Formula	Symmetry	Functional	C44 [GPa]	Poisson's ratio (Voigt–Reuss–Hill average)	Isotropic aggregate VP [km s⁻¹]	Isotropic aggregate VS [km s⁻¹]	Debye temperature (elastic) [K]
ordered Cd0.6Zn0.4Te	I-4m2, no. 119	Stillinger-Weber (force field)	21.56	0.314	3.547	1.848	194.7